Computed values

| formula | system | method | remark | C_Q(¹⁷O) [MHz] |
|---|---|---|---|---|
| amorphous InGaO_x (In/Ga = 1/1) | O atom (bonded to 2 In and 2 Ga at 1.94 to 2.34 Å), quenched structure 2, no defects | HSE06 on r2SCAN geometries | such values missed their lab check; a learned potential made the glass | 2.23 |